When YScTa2O8 (C2) is calculated with DFT (LDA) (remark: doubtful), the electron effective mass is 1.45 m0. When monoclinic CsH2PO4 (P21/m) (-0.75% biaxial strain in the (001) plane) is calculated with revPBE+D3(BJ), the electron effective mass is 0.48 m0. When TaNbO5 (P21/m) (+0.8% biaxial strain in the (001) plane) is calculated with DFT-PBE, the electron effective mass is 0.67 m0. We ran DFT (LDA) on ZnPbO2 (P4mm) (-2% uniaxial strain along [100]) and found that its electron effective mass is 0.56 m0. When Sn2Sc2SeTe4 (Cm) is calculated with DFT-PBE, the electron effective mass is 0.91 m0. We ran DFT-PBEsol on wurtzite AlN (P63mc) and found that its electron effective mass is 0.30 m0. When SnGeSi2O8 (Cmmm) (+0.8% biaxial strain in the (001) plane) is calculated with DFT-PBE, the electron effective mass is 0.28 m0. When ilmenite-type LiTaO3 is calculated with DFT-PBE, the electron effective mass is 2.94 m0. When orthorhombic CaHfO3 (Pnma) (+0.5% biaxial strain in the (100) plane) is calculated with DFT-PBE, the electron effective mass is 0.82 m0. When a 2D sheet of MoS2 (+1% uniaxial strain along a shortest lattice vector) is calculated with DFT (LDA), the electron effective mass is 0.44 m0. When PbSrTi2O6 (P4/mmm) (at 10 GPa) is calculated with DFT-PBE (remark: doubtful), the electron effective mass is 0.61 m0. When ScAl3N4 (Pm) is calculated with DFT (LDA) (remark: doubtful), the electron effective mass is 1.21 m0. When LuTaO4 (Pnc2) is calculated with DFT (LDA), the electron effective mass is 1.27 m0. When GeF2 (P212121) is calculated with DFT-PBE, the electron effective mass is 0.96 m0. When ScYAl2O6 (P-3m1) is calculated with DFT-PBEsol, the electron effective mass is 0.42 m0. We ran DFT-PBE on rutile GeO2 (P42/mnm) and found that its electron effective mass is 0.23 m0. When CsSrI3 (Pm-3m) is calculated with DFT-PBE, the electron effective mass is 0.34 m0. We ran DFT-r2SCAN on SnGe3Se4 (Pm) and found that its electron effective mass is 0.23 m0. We ran vdW-DF-cx on B8N7Sb (Fmm2) and found that its electron effective mass is 0.36 m0. When NaBiS2 (I41/amd) (+3% biaxial strain in the (001) plane) is calculated with DFT-PBEsol, the electron effective mass is 0.16 m0. We ran LAK on TiO2(B) and found that its electron effective mass is 2.19 m0. In experiments on TiO2 (anatase, I41/amd), the electron mass is 1 m_e (smallest effective mass, slightly oxygen-deficient). We ran DFT-PBEsol on LiCuIn2Te4 (I-4) (+3% biaxial strain in the (001) plane) and found that its electron effective mass is 0.08 m0. We ran DFT-r2SCAN on In2TeSe (R3m) and found that its electron effective mass is 0.08 m0. We ran DFT-PBE on PbCdSSe (P3m1) (-0.5% uniaxial strain along [11-20]) (remark: doubtful) and found that its electron effective mass is 0.28 m0. When K2GeAs2 (Ibam) (+2% biaxial strain in the (001) plane) is calculated with DFT-PBEsol, the electron effective mass is 1.06 m0. We ran DFT-PBE on Cs2NaSbCl6 double perovskite and found that its electron effective mass is 0.58 m0. We ran optB88-vdW on SrPbHfTiO6 (Pm) (at 6 GPa) (remark: doubtful) and found that its electron effective mass is 1.41 m0. When K2Be2AsSb (P-6m2) is calculated with PBE+D3(BJ), the electron effective mass is 0.45 m0. When HfPtS2Se2 (P3m1) (+1% uniaxial strain along [1-100]) is calculated with r²SCAN+D3(BJ) (remark: doubtful: the result may have an error that comes from the set-up or the analysis), the electron effective mass is 0.55 m0. We ran DFT (LDA) on CaPbF4 (P4/mmm) and found that its electron effective mass is 0.82 m0. When a 2D sheet of Hf2ZrSe6 (+3% biaxial strain in its plane) is calculated with GLLB-SC, the electron effective mass is 0.44 m0. When Sc4InGaN6 (C2/m) (-4.5% biaxial strain in the (001) plane) is calculated with DFT (LDA) (remark: doubtful), the electron effective mass is 0.44 m0.